GeW (P213)
functional: PBEsol
V/N: 15.2 Å3/atom